Computed values

| Compound | Symmetry | Case | Method | Remark | Result | observed |
|---|---|---|---|---|---|---|
| L12 AuPd3 | - | (111) surface, film thickness 11.3 Å | DFT (PBEsol) | doubtful | D(E) averaged from about 0.2 eV below to about 0.2 eV above EF 1.463 states/eV per atom | - |
| GaAlN2 | R3m | (11-20) surface, 9.4 Å film | PBE+D4 | - | calculated energy band gap 2.08 eV | - |
| orthorhombic Ag1 Al4 Ni3 | Cmmm, no. 65 | - | DFT (PBE) | - | D(E) averaged from about 0.4 eV below to about 0.4 eV above EF 0.327 states/eV per atom | - |
| tetragonal Bi1 Cs2 F6 Na1 | P4/mmm, no. 123 | - | DFT (PBEsol) | - | unit-cell edge length a 4.562 Å; length of lattice vector c 9.548 Å | - |
| orthorhombic Mn1 Mo1 | Cmmm, no. 65 | (010) surface, film thickness 16.9 Å | PET-OMat-S (machine-learned potential) | - | specific surface energy 2.56 J/m2 | - |
| Mg1 O1 | - | (10-10) film, roughly 14 angstroms thick | DFT (PBEsol) | - | ionization potential 5.46 eV | - |
| monoclinic N5 Ti3 Zr2 | C2/m, no. 12 | neutral N vacancy (next to 2 Ti and 4 Zr), 30 atoms per supercell, pure elements as reference | DFT (PBEsol) | - | formation energy 3.20 eV | - |
| brookite TiO2 | Pbca, no. 61 | (010) surface, film thickness 13.9 Å | DFT (PBE) | - | specific surface energy 0.82 J/m2 | TiO2 (brookite, Pbca): mean surface energy = 1 J/m² (calorimetry) |
| rhombohedral Sb2 Sn1 Te4 | R-3m, no. 166 | sheet, number of layers: 2 | DFT-LDA | - | calculated lowest direct band-gap energy E_dir 0.328 eV | - |
| C1b NiMnSb | - | Sb-site Pb, substitution level 1/8 | DFT (PBEsol) | - | unit-cell edge length a 5.827 Å; avg. dopant–NN distance (4 neighbors) 2.585 Å; relative change in volume per atom 0.348 % | - |
| chalcopyrite CuGaSe2 | I-42d, no. 122 | (110) surface, film thickness 5.9 Å | r2SCAN meta-GGA | - | EA 4.71 eV | CuGaSe2 (I-42d): electron affinity = 4 eV |
| monoclinic Ge1 Si9 | Cm, no. 8 | neutral Si vacancy (site 9 of 9), simulation box of 30 atoms | DFT (PBE) | - | calculated HOMO-LUMO gap 0.000 eV | - |
| B3 AlP | - | - | MS2 | - | mean atomic volume 20.5 Å3/atom | - |
| hexagonal P1 Ta1 | P-6m2, no. 187 | - | LDA (VWN) | - | D(E) averaged from about 0.2 eV below to about 0.2 eV above EF 0.163 states/eV per atom | - |
| trigonal N2 Ta1 Zr1 | P-3m1, no. 164 | (10-10) surface, film thickness 10.4 Å | optB88-vdW | - | D(E) averaged from about 0.2 eV below to about 0.2 eV above EF 0.473 states/eV per atom | - |
| tetragonal Cd1 Cu1 F4 | I4/mcm, no. 140 | Cu-site Cr, substitution level 1/4 | PBE+U | doubtful | calculated largest spacing between adjacent energy levels near the Fermi level 1.197 eV | - |